First-principles data

substrate-free ultrathin HfO2 film (polar orthorhombic Pmn21 parent phase, (101) orientation, 4 cation layers), Miller indices based on a 3.4 × 5.1 × 3.8 Å unit cell, unpassivated, surfaces named according to the polarization before relaxation by r²SCAN+rVV10 (remark: not checked against measurements) → energy of the crystal that it was cut from relative to the bulk monoclinic (P21/c) phase 109.9 meV per cation
CClBr3⁻(g) → CClBr2⁻(g) + Br(g) by ωB97M-V//ωB97X-D3(BJ) (remark: not checked against measurements) → dissociation energy at 0 K 1.46 eV